DFT-PBEsol gives MoZrP (No. 189) a cell parameter a of 6.881 angstrom, a unit cell dimension c of 3.416 angstrom, a calculated density of 7.756 g/cc, a mean NN distance of 2.564 angstrom, a minimum distance from Zr to its nearest neighbors of 2.701 angstrom and a first-shell Zr bond distance (max.) of 2.973 angstrom. DFT-PBE predicts that WTiN (No. 157) (+1.2% isotropic strain within the (0001) plane) has a cell parameter a of 5.201 angstrom, a unit cell dimension c of 4.762 angstrom, a calculated density of 10.97 g/cc, a mean NN distance of 2.091 angstrom, a minimum distance from W to its nearest neighbors of 2.081 angstrom and a first-shell W bond distance (max.) of 2.122 angstrom. DFT-PBE gives hexagonal zinc telluride (No. 186) a cell parameter a of 4.362 angstrom, a unit cell dimension c of 7.179 angstrom, a calculated density of 5.419 g/cc and a mean NN distance of 2.676 angstrom. When it is measured, a = 4.31, c = 7.09 Å (hexagonal high-temperature form, high-temperature form, above 430 C). When ZnTe (cubic, F-43m) is measured, the density is 5.72 g/cm³ (298 K). DFT-PBE gives Co7Mn (No. 123) (-1% isotropic strain within the (110) plane) a cell parameter a of 5.681 angstrom, a unit cell dimension c of 2.762 angstrom, a calculated density of 8.708 g/cc, a mean NN distance of 2.421 angstrom, a minimum distance from Co to its nearest neighbors of 2.415 angstrom and a first-shell Co bond distance (max.) of 2.460 angstrom. DFT-r2SCAN predicts that Li2GeMoO6 (R-3) (at 6 GPa) has a cell parameter a of 4.950 angstrom, a unit cell dimension c of 12.96 angstrom, a calculated density of 5.044 g/cc, a mean NN distance of 1.884 angstrom, a minimum distance from Mo to its nearest neighbors of 1.901 angstrom and a first-shell Mo bond distance (max.) of 1.901 angstrom. DFT-PBE gives Mo6InAs (Pm-3) a cell parameter a of 5.039 angstrom, a calculated density of 9.933 g/cc and a mean NN distance of 2.548 angstrom. DFT-r2SCAN gives Hf3TiCN3 (P4mm) (+2% biaxial strain in the (110) plane) a cell parameter a of 3.198 angstrom, a unit cell dimension c of 9.145 angstrom, a calculated density of 11.32 g/cc, a mean NN distance of 2.194 angstrom, a minimum distance from C to its nearest neighbors of 2.192 angstrom and a first-shell C bond distance (max.) of 2.295 angstrom. PBE+U gives EuB2C2 (No. 131) a cell parameter a of 3.817 angstrom and a unit cell dimension c of 8.094 angstrom. DFT-PBE gives BeCdSi2P4 (I-4) (at 12 GPa) a cell parameter a of 5.191 angstrom, a unit cell dimension c of 10.15 angstrom, a calculated density of 3.660 g/cc, a mean NN distance of 2.176 angstrom, a minimum distance from P to its nearest neighbors of 2.115 angstrom and a first-shell P bond distance (max.) of 2.428 angstrom. DFT-PBE gives Hf3PbSr2O9 (No. 123) a cell parameter a of 4.142 angstrom, a unit cell dimension c of 12.43 angstrom, a calculated density of 8.266 g/cc, a mean NN distance of 2.238 angstrom, a minimum distance from Hf to its nearest neighbors of 2.065 angstrom and a first-shell Hf bond distance (max.) of 2.082 angstrom. DFT-PBEsol predicts that α-zirconium has a cell parameter a of 3.185 angstrom, a unit cell dimension c of 5.119 angstrom, a calculated density of 6.737 g/cc, a mean NN distance of 3.152 angstrom, a minimum distance from Zr to its nearest neighbors of 3.152 angstrom and a first-shell Zr bond distance (max.) of 3.185 angstrom. In experiments on Zr (P63/mmc), a = 3.232, c = 5.147 Å (alpha, close-packed hexagonal) and the density is 6490 kg/m³, or 6.49 g/cm³ (343 K). DFT-PBE predicts that wurtzite copper(I) chloride (No. 186) has a cell parameter a of 3.821 angstrom, a unit cell dimension c of 6.324 angstrom, a calculated density of 4.111 g/cc and a mean NN distance of 2.335 angstrom. Measurements on CuCl (P63mc) find a = 3.91, c = 6.42 Å (wurtzite, 298 K). Measurements on CuCl (F-43m) find a density of 4.19 g/cm³. DFT-PBE predicts that Zn2CdS3 (No. 119) (-2% isotropic strain within the (001) plane) has a cell parameter a of 3.870 angstrom, a unit cell dimension c of 17.37 angstrom, a calculated density of 4.334 g/cc, a mean NN distance of 2.388 angstrom, a minimum distance from Zn to its nearest neighbors of 2.357 angstrom and a first-shell Zn bond distance (max.) of 2.363 angstrom. DFT-PBEsol predicts that IrPd (No. 166) (+1.2% isotropic strain within the (0001) plane) has a cell parameter a of 2.758 angstrom, a unit cell dimension c of 26.41 angstrom, a calculated density of 17.11 g/cc, a mean NN distance of 2.690 angstrom, a minimum distance from Pd to its nearest neighbors of 2.727 angstrom and a first-shell Pd bond distance (max.) of 2.758 angstrom. r2SCAN+D3(BJ) predicts that In4S3Se3 (P2/m) has a cell parameter a of 6.707 angstrom, a lattice parameter b of 3.876 angstrom, a unit cell dimension c of 9.346 angstrom, a calculated density of 5.416 g/cc, a mean NN distance of 2.614 angstrom and a lattice angle β of the conventional cell of 91.00 deg. DFT-PBE predicts that In2YN3 (No. 71) has a cell parameter a of 3.376 angstrom, a lattice parameter b of 4.848 angstrom, a unit cell dimension c of 9.935 angstrom, a calculated density of 7.364 g/cc, a mean NN distance of 2.346 angstrom and a minimum distance from N to its nearest neighbors of 2.327 angstrom. rev-vdW-DF2 gives TaMoSe2Te2 (P-6m2) (-1.2% uniaxial strain along [1-100]) a cell parameter a of 3.456 angstrom, a unit cell dimension c of 13.50 angstrom, a calculated density of 8.143 g/cc, a mean NN distance of 2.661 angstrom, a minimum distance from Mo to its nearest neighbors of 2.718 angstrom and a first-shell Mo bond distance (max.) of 2.726 angstrom. DFT-PBEsol predicts that BaB2ZrO6 (No. 148) (-3% isotropic strain within the (0001) plane) has a cell parameter a of 5.017 angstrom, a unit cell dimension c of 17.79 angstrom, a calculated density of 4.448 g/cc, a mean NN distance of 1.575 angstrom, a minimum distance from Zr to its nearest neighbors of 2.073 angstrom and a first-shell Zr bond distance (max.) of 2.073 angstrom. DFT-r2SCAN predicts that MoHfCN (No. 156) (-3.6% isotropic strain within the (0001) plane) has a cell parameter a of 3.004 angstrom, a unit cell dimension c of 5.698 angstrom, a calculated density of 11.21 g/cc, a mean NN distance of 2.202 angstrom, a minimum distance from N to its nearest neighbors of 2.233 angstrom and a first-shell N bond distance (max.) of 2.267 angstrom. DFT-r2SCAN predicts that Ga5N2As3 (No. 44) (pressure: 3 GPa) has a cell parameter a of 3.641 angstrom, a lattice parameter b of 18.66 angstrom, a unit cell dimension c of 5.018 angstrom, a calculated density of 5.859 g/cc, a mean NN distance of 2.128 angstrom and a minimum distance from N to its nearest neighbors of 1.968 angstrom. PBE+U predicts that V2MnCu6F18 (No. 164) has a cell parameter a of 9.404 angstrom and a unit cell dimension c of 4.592 angstrom. DFT-PBEsol predicts that Cd2SSe (P-4m2) (+1.5% biaxial strain in the (001) plane) has a cell parameter a of 4.278 angstrom, a unit cell dimension c of 5.827 angstrom, a calculated density of 5.230 g/cc, a mean NN distance of 2.568 angstrom, a minimum distance from Cd to its nearest neighbors of 2.547 angstrom and a first-shell Cd bond distance (max.) of 2.630 angstrom. DFT-PBEsol gives TlKBr2 (No. 164) a cell parameter a of 4.521 angstrom, a unit cell dimension c of 7.939 angstrom, a calculated density of 4.765 g/cc and a mean NN distance of 3.271 angstrom. DFT-PBEsol gives Sr2PbZrO6 (P4/mmm) (at 4.5 GPa) a cell parameter a of 4.145 angstrom, a unit cell dimension c of 8.242 angstrom, a calculated density of 6.681 g/cc, a mean NN distance of 2.225 angstrom, a minimum distance from O to its nearest neighbors of 2.023 angstrom and a first-shell O bond distance (max.) of 2.098 angstrom.